Simulation summary

## pristine Cu(111), MoCl5 adsorbed, A = 0.88 nm² per cell
RPBE//r2SCAN+rVV10 results
remark: not checked against measurements
molecular ΔE_ads (negative for binding): -0.83 eV

## Si(100) (2×1) reconstructed surface with every dimer atom capped by one H, tetrakis(ethylmethylamido)hafnium adsorbed, A = 1.18 nm² per cell
ωB97M-V//r2SCAN+rVV10 results
remark: not checked against measurements
molecular ΔE_ads (negative for binding): -1.00 eV

## amorphous SiO2 with 4.1×10¹⁴ OH/cm², MoCl5 adsorbed on a full inhibitor layer of pinacolborane (bound by HBpin + H* → BC6H12O2* + H2; 2.8 per nm²), less one molecule per cell,, A = 1.45 nm² per cell
rev-vdW-DF2//r2SCAN+rVV10 results
remark: not checked against measurements; one patch of a glass that a learned potential made; the slab has a lower form
molecular ΔE_ads (negative for binding): -0.66 eV

## amorphous Si3N4 surface with 4.3 NH2 nm⁻² and 4.3 NH nm⁻², tricarbonyl(1,3-cyclohexadiene)ruthenium adsorbed on a full inhibitor layer of acetylacetone (enol) (bound by Hacac + NH2* → C5H7O2* + NH3; 3.4 per nm²), A = 1.16 nm² per cell
r2SCAN+rVV10 results
remark: not checked against measurements; one patch of a glass that a learned potential made; the slab has a lower form
molecular ΔE_ads (negative for binding): -0.62 eV

## amorphous Al2O3 with 7.2 OH per nm², Ge2H6 adsorbed, 1.11 nm² cell
HSE06-D3(BJ)//r2SCAN+rVV10 results
remark: not checked against measurements; includes a surface proton's move; one patch of a glass that a learned potential made; the slab has a lower form
molecular ΔE_ads (negative for binding): -0.76 eV

## bare TiN(100), tricarbonyl(trimethylenemethane)ruthenium adsorbed on a full inhibitor layer of trichloro(propyl)silane (bound by Si(nPr)Cl3 → SiC3H7Cl2* + Cl*; 1.7 per nm²), less one molecule per cell,, 1.78 nm² cell
optB88-vdW//r2SCAN+rVV10 results
remark: not checked against measurements; its electronic state is in doubt
molecular ΔE_ads (negative for binding): -1.31 eV

## pristine Mo(110), H2O adsorbed on a full inhibitor layer of (dimethylamino)trimethylsilane (bound by SiMe3(NMe2) → SiC5H14N* + ½ H2; 2.0 per nm²), A = 1.54 nm² per cell
RPBE//r2SCAN+rVV10 results
remark: r2SCAN+rVV10 missed its lab check on layers' densities and losses; includes a rearrangement of the surface
molecular ΔE_ads (negative for binding): 0.31 eV

## bare Ru(0001), isopropoxodimethylaluminium adsorbed on a full inhibitor layer of aniline (bound by aniline → C6H6N* + ½ H2; 1.9 per nm²), 1.57 nm² cell
r2SCAN+rVV10 results
remark: not checked against measurements
molecular ΔE_ads (negative for binding): -2.05 eV